Computed values

1. rhombohedral I3LiV [R-3]: r2SCAN+rVV10 density 4.89 g/cm³, energy above competing phases 39 meV/atom, cohesive energy 3.20 eV/atom
2. cubic BrSTi [F-43m]: r2SCAN+rVV10 density 4.07 g/cm³, cohesive energy 4.70 eV/atom
3. tetragonal Ag2MnSnTe4 [I-42m]: DFT-r2SCAN density 5.66 g/cm³, energy above competing phases 2 meV/atom, cohesive energy 2.93 eV/atom
4. monoclinic CsO2Sb [C2/c]: DFT-PBE density 4.65 g/cm³, energy above competing phases -44 meV/atom, cohesive energy 3.90 eV/atom
5. triclinic H2MgO4 [P-1]: DFT-r2SCAN density 2.53 g/cm³, energy above competing phases 300 meV/atom, cohesive energy 3.58 eV/atom
6. Na2SiO3 [Cmc21]: DFT-r2SCAN density 2.65 g/cm³, energy above competing phases -52 meV/atom, cohesive energy 5.11 eV/atom [lab value: density = 2.61 g/cm³ (298 K)]
7. orthorhombic ordered WBr1.5Cl1.5 [Pmma]: r2SCAN+U+rVV10 density 5.36 g/cm³, energy above competing phases 23 meV/atom
8. tetragonal Al4PtRh2Ru [I4/mmm]: DFT-r2SCAN density 9.46 g/cm³, energy above competing phases 22 meV/atom, cohesive energy 5.73 eV/atom, states at Fermi level 0.24 per eV per atom
9. CuB3Se5 [P1]: DFT-r2SCAN density 5.31 g/cm³, energy above competing phases 84 meV/atom, cohesive energy 4.04 eV/atom
10. CsCl-type RuSi [Pm-3m]: HSEsol density 8.92 g/cm³, energy above competing phases 9 meV/atom [lab value: density = 8.5 g/cm³ (β, B2)]
11. tetragonal B2Ru2Si [I4/mmm]: DFT-r2SCAN density 7.90 g/cm³, energy above competing phases 405 meV/atom, cohesive energy 5.98 eV/atom, states at Fermi level 0.20 per eV per atom
12. Tl4V2O7 [P-3m1]: r2SCAN+U density 7.21 g/cm³, energy above competing phases -18 meV/atom [lab value: Tl4V2O7 (phase not stated): density = 8.21 g/cm³ (292 K)]
13. anti-Ruddlesden-Popper Ca4OSb2 [I4/mmm]: DFT-r2SCAN density 3.90 g/cm³, energy above competing phases -71 meV/atom, cohesive energy 4.18 eV/atom
14. monoclinic Br4Hf3S2Te2 [C2/m]: r2SCAN+rVV10 density 6.08 g/cm³, energy above competing phases 26 meV/atom, cohesive energy 4.83 eV/atom
15. Rb2CdPdCl6 [Fm-3m]: r2SCAN+rVV10 density 3.82 g/cm³, cohesive energy 3.10 eV/atom
16. monoclinic Co4H5O10Rh [P21]: r2SCAN+U+rVV10 density 5.14 g/cm³, energy above competing phases 58 meV/atom